[r2SCAN+SOC] K2ThPbSeS3 (Pm, #6): formation energy per atom = -1.61 eV/atom
[r²SCAN] W2Mn3CoGa2 (I4mm, #107) (remark: doubtful: the cell and its end members may not have kept one structure): mixing enthalpy with respect to P4/mmm WCo2Ga and P4/mmm WMn2Ga = 89.59 meV per atom
[r²SCAN] Bi2O2Se (I4/mmm), +1% uniaxial strain along [001] (remark: without LO-TO splitting): highest phonon wavenumber at q = 0 (without LO–TO splitting) = 434 cm-1
[PET-MAD-S 1.6+D3(BJ) (machine-learned potential)] Ca4TeSe3 (R-3m, #166): modulus of rigidity (Hill average) = 33.11 GPa, Young's modulus (Voigt–Reuss–Hill average) = 81.15 GPa, elastic stiffness coefficient c11 = 89.95 GPa, elastic stiffness coefficient c12 = 24.33 GPa, elastic stiffness coefficient c13 = 33.09 GPa, elastic stiffness coefficient c33 = 82.52 GPa